## monoclinic W2Nb4C5 (C2, #5)
r²SCAN+SOC results
remark: doubtful: it includes the strain energy of another functional's geometry
enthalpy of formation: -0.45 eV atom⁻¹

## trigonal RhTeBr (P3m1, #156), ultrathin sheet, 2-layer
G0W0+BSE results
exciton binding energy (lowest direct state): 0.378 eV
E_opt (first bright exciton): 1.551 eV

## orthorhombic AlGaPdRu (Pmmm, #47), neutral Ru antisite on the Pd site, pure-element reservoirs, 32-atom supercell
HSE06 results
remark: doubtful: it includes the strain energy of another functional's geometry
E_form: 0.09 eV

## ZnGa2S2Te2 (P1), neutral Ga-on-Zn antisite, 35-atom cell, from the pure elements
BEEF-vdW results
remark: doubtful: it includes the strain energy of another functional's geometry
E_form: 1.22 eV

## cubic Cu2PdPt(110) (Fm-3m, #225), 4.2 Å thick layer
PBEsol results
density of electronic states g(E) within roughly 0.2 eV on either side of the Fermi level: 1.356 states/eV per atom

## Y2Pd6P3 (P31m), neutral P interstitial, 33-atom cell, from the pure elements
LDA results
remark: doubtful: it includes the strain energy of another functional's geometry
E_form: -0.67 eV

## TaNiSi (R-3m), (10-11) surface, 9.9 Å film
r2SCAN results
average nearest-neighbor distance: 2.370 Å
slab thickness between the outermost nuclei: 8.850 Å
closest atom–atom distance: 2.315 Å

## monoclinic Co4Hf6SiGe5 (Cm, #8)
r2SCAN results
enthalpy of formation: -0.67 eV atom⁻¹

## monoclinic Sn4GeS5Se5 (Cm, #8)
rVV10 results
enthalpy of formation: -0.33 eV atom⁻¹

## triclinic InSrBa2 (P1, #1)
PBEsol results
density of electronic states g(E) within roughly 0.4 eV on either side of the Fermi level: 1.344 states/eV per atom

## AlNiPt2Co2, (110) slab, ~8 Å thick, outermost Al replaced by B
r2SCAN results
largest single-site spin moment (m_max): 2.236 μ_B

## tetragonal Bi2SnY4 (I-42d, #122), substitutional In impurity at the Sn site, 1 of 4 replaced
PBEsol results
substitution energy E_sub: 0.82 eV

## orthorhombic Ni2Co (Immm, #71)
PBEsol results
density of electronic states g(E) within roughly 0.2 eV on either side of the Fermi level: 0.909 states/eV per atom
average electron speed at the Fermi level: 3.204 10⁵ m/s
spin polarization around the Fermi energy: -65.71 %
isotropic shear modulus μ (Hill approximation): 122.1 GPa
Young's modulus (Voigt–Reuss–Hill average): 312.5 GPa
largest single-site spin moment (m_max): 1.754 μ_B

## tetragonal GaZn2Ag(110) (P4/mmm, #123), 7.2 Å thick layer
HSE06 results
remark: doubtful: it includes the strain energy of another functional's geometry
surface energy γ: 0.41 J/m²

## tetragonal Sn3FeCa (I4mm, #107)
r2SCAN results
density of electronic states g(E) within roughly 0.2 eV on either side of the Fermi level: 0.506 states/eV per atom
spin polarization around the Fermi energy: -33.99 %
largest single-site spin moment (m_max): 1.985 μ_B

## AlP3 (R-3m)
r2SCAN results
enthalpy of formation: -0.24 eV atom⁻¹

## rhombohedral In2IrBa (R3m, #160)
PET-MAD-S 1.6 (machine-learned potential) results
bulk modulus B: 53 GPa

## orthorhombic SnIn2Ba5 (Fmmm, #69)
r2SCAN results
cell parameter a: 12.73 Å
lattice parameter b: 12.74 Å
c-axis lattice parameter: 17.55 Å

## xenotime HoPO4
PBEsol results
net magnetization: 0.67 μB/atom

## trigonal Sn3TiS6Se2 (P-3m1, #164), neutral interstitial Ti, pure-element reservoirs, 36-atom supercell
PET-OMat-S+D3(BJ) (machine-learned potential) results
E_form: -1.78 eV

## CdI2-type TiTe2, substitutional Ge impurity at the Ti site, 1 of 9 replaced
r²SCAN+D3(BJ) results
density of electronic states g(E) within roughly 0.4 eV on either side of the Fermi level: 0.424 states/eV per atom

## cubic Zr6Sc2SO (Fm-3m, #225)
SCAN results
density of electronic states g(E) within roughly 0.4 eV on either side of the Fermi level: 0.708 states/eV per atom

## trigonal Mn2CaAs2 (P-3m1, #164), substitutional Se impurity at the As site, 1 of 12 replaced
HSE06 results
remark: doubtful: the k-mesh, or the interpolation on it, may be too coarse
calculated max. energy gap near E_F: 0.824 eV
cell spin magnetic moment: 0.500 μ_B

## triclinic PbSnCs2Se6 (P1, #1)
PBEsol results
hole effective mass m_h* harmonically averaged over directions: 1.622 m_e

## cubic In2SrO4 (Fd-3m, #227)
PBEsol results
isotropic shear modulus μ (Hill approximation): 30.36 GPa
Young's modulus (Voigt–Reuss–Hill average): 84.24 GPa
elastic constant C11: 142.9 GPa
elastic constant C12: 115.3 GPa
elastic constant C44: 51.10 GPa
VRH Poisson's ratio: 0.387

## monoclinic AlIn3Sc2N6 (P2/m, #10), substitutional P impurity at the N site (next to 2 Al, 3 In and 1 Sc), 1 of 12 replaced
r²SCAN+rVV10 results
remark: doubtful: it includes the strain energy of another functional's geometry
substitution energy E_sub: 2.53 eV

## tetragonal USiSe(100) (I4/mmm, #139), 7.7 Å thick layer
MS-B86bl results
density of electronic states g(E) within roughly 0.2 eV on either side of the Fermi level: 1.276 states/eV per atom
spin polarization around the Fermi energy: 82.29 %
largest single-site spin moment (m_max): 2.290 μ_B

## TaNbSi2P2 (P4mm), As substituting for P (next to 4 Nb, 4 P and 1 Ta), 1 in 16
r2SCAN results
density of electronic states g(E) within roughly 0.4 eV on either side of the Fermi level: 0.221 states/eV per atom

## Cs3OsO4 (I4/mmm), neutral Cs vacancy (8-fold site), 32-atom cell
HSE06 results
density of electronic states g(E) within roughly 0.4 eV on either side of the Fermi level: 0.174 states/eV per atom
spin polarization around the Fermi energy: 100 %
cell spin magnetic moment: 3 μ_B
largest single-site spin moment (m_max): 0.326 μ_B

## Hf5Si3 (P63/mcm)
SOGGA results
density of electronic states g(E) within roughly 0.4 eV on either side of the Fermi level: 0.481 states/eV per atom

## tetragonal Ni5AsTe2 (I4/mmm, #139), ultrathin sheet, 1-layer slab
HSE06+D3(BJ) results
remark: doubtful
work function Φ: 4.45 eV

## cubic TiSrF6 (Fm-3m, #225), substitutional In impurity at the Ti site, 1 of 4 replaced
vdW-DF-C09 results
calculated max. energy gap near E_F: 4.910 eV
calculated HOMO-LUMO gap: 0.000 eV